First-principles data

first-order saddle point on the gas-phase protolysis pathway from Co(CH₂CHCH₂)(CO)₃ + HCl to CoCl(CO)₃ + CH₃CHCH₂, singlet path; ωB97X-D3(BJ); breaking cobalt–carbon bond distance: 2.10 angstrom; MBO of the breaking Co–C bond: 0.85; breaking hydrogen–chlorine bond distance: 1.50 angstrom; MBO of the breaking H–Cl bond: 0.54; r_Co–Cl (forming bond): 2.38 angstrom; BO_Mayer(Co–Cl) of the forming bond: 0.45
gaseous Co(CO)2(NO)(OH2), name: aquadicarbonyl(nitrosyl)cobalt; ωB97X-D3(BJ); r(Co-C) (center to ligand): 1.841 angstrom; cobalt–nitrogen distance: 1.720 angstrom; r(Co-O) (center to ligand): 2.208 angstrom; angle C-Co-C: 103 °; smallest C–Co–N bond angle: 120 °; largest ∠C–Co–N: 121 °
gaseous Co(CO)3(NO), name: tricarbonyl(nitrosyl)cobalt; ωB97X-D3(BJ); r(Co-C) (center to ligand): 1.846 angstrom; cobalt–nitrogen distance: 1.682 angstrom; angle C-Co-C: 102 °; C–Co–N angle: 116 °
gaseous Co(CO)2(NO)(NCMe), name: (acetonitrile)dicarbonyl(nitrosyl)cobalt; ωB97X-D3(BJ); r(Co-C) (center to ligand): 1.844 angstrom; smallest cobalt–nitrogen internuclear separation (central atom to ligand): 1.710 angstrom; longest center-to-ligand Co–N distance: 2.014 angstrom; angle C-Co-C: 103 °; smallest C–Co–N bond angle: 101 °; largest ∠C–Co–N: 118 °
gaseous Co(C2H4)⁺, triplet, cation of: (ethylene)cobalt; ωB97X-D3(BJ); r(Co-C) (center to ligand): 2.096 angstrom
the product complex of the gas-phase silylation Co(CH2CHCH2)(CO)3 + SiH2Cl2 → Co(SiHCl2)(CO)3 + CH3CHCH2, singlet; ωB97X-D3(BJ); Co–C distance (bond broken in the reaction): 2.11 angstrom; Mayer bond order for the cobalt–carbon bond that undergoes cleavage in the reaction: 1.13; H–Si distance (bond broken in the reaction): 4.34 angstrom; Mayer bond order for the hydrogen–silicon bond that undergoes cleavage in the reaction: 0.00; Co–Si distance (bond formed in the reaction): 2.25 angstrom; Mayer bond index of the Co-Si bond that the reaction creates: 0.85
the transition state of the gas-phase protolysis Co(CH2CHCH2)(CO)3 + CH3OH → Co(CH3O)(CO)3 + CH3CHCH2, triplet path; ωB97X-D3(BJ); breaking cobalt–carbon bond distance: 2.46 angstrom; MBO of the breaking Co–C bond: 0.51; breaking hydrogen–oxygen bond distance: 1.16 angstrom; MBO of the breaking H–O bond: 0.50; r_Co–O (forming bond): 1.98 angstrom; BO_Mayer(Co–O) of the forming bond: 0.40
the gas-phase protolysis CoCp(CO)2 + HCl → CoCl(CO)2 + CpH; ωB97X-D3(BJ); length of the first reactant's cobalt–carbon bond undergoing reaction: 2.06 angstrom; Mayer bond order of the reacting Co-C bond in the first reactant: 2.08; net charge on the Co atom in reactant 1 by Hirshfeld partitioning: 0.00 e; R_H–Cl (reacting bond in reactant 2): 1.28 angstrom; Mayer bond index for the H-Cl bond that reacts in the second reactant: 0.99
the transition state of the gas-phase reaction CoCp(CO)2 + SiH(NH2)3 → CoH(CO)2 + Si(NH2)3(cyclo[CHCHCHCHCH]), triplet path; second reactant: a molecular model of a hydride on nitride; surface modeled: silicon nitride; ωB97X-D3(BJ) (remark: another of the model's groups binds in the highest saddle, which may lie too low); breaking cobalt–carbon bond distance: 2.34 angstrom; MBO of the breaking Co–C bond: 0.55; breaking silicon–hydrogen bond distance: 1.57 angstrom; MBO of the breaking Si–H bond: 0.68; r_Co–H (forming bond): 1.82 angstrom; BO_Mayer(Co–H) of the forming bond: 0.27
the reactant complex of the gas-phase ligand exchange Co(CH2CHCH2)(CO)3 + AlH3 → CoH(CO)3 + AlH2(CH2CHCH2), singlet; ωB97X-D3(BJ); Co–C distance (bond broken in the reaction): 2.01 angstrom; Mayer bond order for the cobalt–carbon bond that undergoes cleavage in the reaction: 1.94; Al–H distance (bond broken in the reaction): 1.60 angstrom; Mayer bond order for the aluminum–hydrogen bond that undergoes cleavage in the reaction: 0.93; Co–H distance (bond formed in the reaction): 3.35 angstrom; Mayer bond index of the Co-H bond that the reaction creates: 0.00
transition state of the gas-phase reaction CoCp(CO)2 + Si(CH3)(OSiH3)3 → Co(CH3)(CO)2 + Si(OSiH3)3(cyclo[CHCHCHCHCH]), triplet path; second reactant: a molecular model of a methyl; surface modeled: a low-k organosilicate; ωB97X-D3(BJ); breaking cobalt–carbon bond distance: 2.18 angstrom; MBO of the breaking Co–C bond: 0.92; breaking silicon–carbon bond distance: 2.76 angstrom; MBO of the breaking Si–C bond: 0.22; r_Co–C (forming bond): 2.08 angstrom; BO_Mayer(Co–C) of the forming bond: 0.72
reactant complex of the gas-phase ligand exchange CoCp2 + AlCl3 → CoCpCl + AlCpCl2, doublet; ωB97X-D3(BJ); Co–C distance (bond broken in the reaction): 2.07 angstrom; Mayer bond order for the cobalt–carbon bond that undergoes cleavage in the reaction: 2.06; Al–Cl distance (bond broken in the reaction): 2.11 angstrom; Mayer bond order for the aluminum–chlorine bond that undergoes cleavage in the reaction: 1.14; Co–Cl distance (bond formed in the reaction): 4.98 angstrom; Mayer bond index of the Co-Cl bond that the reaction creates: 0.00
silyl-transfer reaction Co(CH₂CHCH₂)(CO)₃ + SiH₂Cl₂ → Co(SiHCl₂)(CO)₃ + CH₃CHCH₂ in the gas phase; ωB97X-D3(BJ); length of the first reactant's cobalt–carbon bond undergoing reaction: 1.99 angstrom; Mayer bond order of the reacting Co-C bond in the first reactant: 1.93; net charge on the Co atom in reactant 1 by Hirshfeld partitioning: -0.02 e; R_H–Si (reacting bond in reactant 2): 1.47 angstrom; Mayer bond index for the H-Si bond that reacts in the second reactant: 0.94
gaseous Co(CO)(NO)(N2), name: carbonyl(dinitrogen)(nitrosyl)cobalt; ωB97X-D3(BJ); cobalt–carbon distance: 1.822 angstrom; smallest cobalt–nitrogen internuclear separation (central atom to ligand): 1.709 angstrom; longest center-to-ligand Co–N distance: 1.954 angstrom; smallest C–Co–N bond angle: 109 °; largest ∠C–Co–N: 122 °; angle N-Co-N: 123 °
the transition state of the gas-phase protolysis Co(CH2CHCH2)(CO)3 + HCOOH → Co(HCOO)(CO)3 + CH3CHCH2, triplet path; ωB97X-D3(BJ); breaking cobalt–carbon bond distance: 2.26 angstrom; MBO of the breaking Co–C bond: 0.95; breaking hydrogen–oxygen bond distance: 1.16 angstrom; MBO of the breaking H–O bond: 0.55; r_Co–O (forming bond): 2.26 angstrom; BO_Mayer(Co–O) of the forming bond: 0.28
the transition state of the gas-phase reaction CoCp(CO)2 + Si(OH)(NH2)3 → Co(OSi(NH2)3)(CO)2 + CpH, triplet path; second reactant: a molecular model of a silanol on nitride; surface modeled: silicon nitride; ωB97X-D3(BJ) (remark: another of the model's groups binds in the highest saddle, which may lie too low); breaking cobalt–carbon bond distance: 2.46 angstrom; MBO of the breaking Co–C bond: 0.45; breaking hydrogen–oxygen bond distance: 1.29 angstrom; MBO of the breaking H–O bond: 0.33; r_Co–O (forming bond): 2.10 angstrom; BO_Mayer(Co–O) of the forming bond: 0.35